Simulation summary

## rhombohedral Ge₂TeI₂ (space group R3̄m, #166)
r²SCAN+D4 results
V/N: 32.2 Å^3/atom